Simulation summary

Formula  Space group  Case  Theory  Result
Y4ZnSe2  C2/m  -  r²SCAN+rVV10  L* (CIELAB colour) 71; CIELAB a* 1; colour coordinate b* 8; C* 9
FeZrB<sub>4</sub>  Cmmm  -  r²SCAN  N(E<sub>F</sub>) 0.20 per eV per atom
Ba2Cu6GaAl  R-3m  -  r²SCAN  reflectivity for light of wavelength 450 nm 46 %; reflectivity for light of wavelength 550 nm 62 %; reflectivity for light of wavelength 633 nm 66 %; reflectivity for light of wavelength 650 nm 67 %
cubic ReK<sub>2</sub>Cl<sub>6</sub>  -  -  r²SCAN+rVV10  theoretical bandgap 1.6 eV
Na2ReF6  P42/mnm  -  r²SCAN  enthalpy of formation -2.7 eV atom⁻¹
Mg<sub>2</sub>SrI<sub>6</sub>  C2/m  -  r²SCAN shifted to the HSE06 gap + spin-orbit coupling  index of refraction at 589 nm along a principal axis tilted 34° from a 2.02; refractive index at 589 nm for light polarized along b 2.06; n (λ = 589 nm, E at 46° to c) 2.06
ZnRuBaH<sub>6</sub>  P312  -  r²SCAN  energy separation between the two highest valence bands 0.17 eV
InAg<sub>2</sub>Mg  P4/mmm  -  r²SCAN  Re ε<sub>r</sub> at 633 nm wavelength -14; imaginary part of the dielectric constant at a wavelength of 633 nm 24
Nb<sub>3</sub>I<sub>7</sub>Br  Cm  -  r²SCAN+rVV10  in-plane conduction-band effective mass 3.0 m_0; electron effective mass m<sub>n</sub>* (density of states) 6.2 m_0; effective DOS N<sub>c</sub> (T = 300 K) 3.9e+20 cm⁻³; energy separation to the next conduction band of the same spin 0.14 eV; hole effective mass m<sub>h</sub>* 2.3 m_0; m<sub>h</sub>* (∥ layers) 1.5 m_0
SnScCuSe<sub>3</sub>  Pnma  -  r²SCAN  theoretical direct band gap with SOC 1.42 eV
PuKO<sub>2</sub>  R-3m  -  r²SCAN+U  total magnetic moment per atom 0.0 μB/atom
Cs2TlTa6Cl18  R-3  -  r²SCAN+rVV10  average Bader charge of Cs 0.88 e; average Bader charge of Tl 0.77 e; average Bader charge of Ta 1.50 e; average Bader charge of Cl -0.64 e
CdPb<sub>2</sub>O<sub>2</sub>I<sub>2</sub>  C2/m  -  r²SCAN+rVV10 shifted to the HSE06 gap  absorption threshold for vertical transitions at α = 1 μm⁻¹ 3.27 eV; theoretical blueshift of the absorption onset from the bandgap 0.24 eV; absorption threshold for vertical transitions at α = 10 μm⁻¹ 3.78 eV; absorption coefficient at 589 nm from direct transitions 0.00 per μm; ideal solar cell efficiency η (thickness L = 0.5 μm, direct absorption) 2.1 %
IrCoTa  C2/m  -  r²SCAN  V/N 15 Å3/atom
CoYF<sub>5</sub>  C2/c  -  r²SCAN+U  E_above_hull 67 meV/atom; theoretical density 3.93 g/cm³
C<sub>12</sub>H<sub>30</sub>Cl<sub>3</sub>CoN<sub>6</sub>  R-3  -  r²SCAN+rVV10  average Bader volume of N 9.4 Å³; average Bader volume of H 5.4 Å³; average Bader volume of Co 8.0 Å³; average Bader volume of C 7.7 Å³; average Bader volume of Cl 37.6 Å³
Ir<sub>2</sub>La<sub>2</sub>Ca<sub>3</sub>  C2/m  -  r²SCAN  bulk modulus B 36 GPa
Fe<sub>2</sub>MnCsBr<sub>8</sub>  Cm  -  r²SCAN+U+rVV10  effective DOS N<sub>v</sub> (T = 300 K) 5.1e+20 cm⁻³; energy offset ΔE to the next same-spin valence band 0.52 eV; energy separation between the spin-up and spin-down valence-band maxima 0.49 eV
Sc<sub>2</sub>LaGe<sub>4</sub>  Immm  -  r²SCAN  d<sub>NN</sub>(Ge–Ge) 2.54 angstrom; closest Sc–Ge contact distance 2.77 angstrom; closest La–Ge contact distance 3.22 angstrom
Au8InGe2  C2/m  -  r²SCAN  Au 5d electron count per atom (filled states) 9.7; occupied Au 5d band center relative to the Fermi level -4.64 eV; In 5s electron count per atom (filled states) 1.3; occupied In 5s band center relative to the Fermi level -6.17 eV; In 5p electron count per atom (filled states) 2.3; occupied In 5p band center relative to the Fermi level -4.41 eV
Gd<sub>2</sub>(C<sub>3</sub>H<sub>2</sub>O<sub>6</sub>)<sub>3</sub>·6H<sub>2</sub>O  R32  -  r²SCAN+rVV10  electron effective mass m<sub>n</sub>* (density of states) 6.3 m_0; effective DOS N<sub>c</sub> (T = 300 K) 4e+20 cm⁻³; energy separation to the next conduction band of the same spin 0.01 eV; exchange splitting between the conduction band minima of the two spin channels 0.13 eV; hole effective mass m<sub>h</sub>* 3.5 m_0; m<sub>dh</sub>* 4.4 m_0
Ga<sub>2</sub>Zn<sub>2</sub>Mn<sub>3</sub>  C2/m  -  r²SCAN  enthalpy of formation -0.1 eV atom⁻¹
Pd<sub>12</sub>Zr<sub>3</sub>Mg  P4/mmm  -  r²SCAN  Zr 4d electron count per atom (filled states) 2.8; occupied Zr 4d band center relative to the Fermi level -3.15 eV; Pd 4d electron count per atom (filled states) 9.3; occupied Pd 4d band center relative to the Fermi level -2.99 eV
PrFe4Sb12  Im-3  121Sb Mössbauer spectrum  r²SCAN  δ(Sb) relative to InSb -0.61 mm/s; nuclear quadrupole coupling constant of antimony 7.70 mm/s; electric field gradient V<sub>zz</sub> at Sb -17.6 ×10²¹ V/m²; EFG asymmetry parameter η at the Sb site 0.45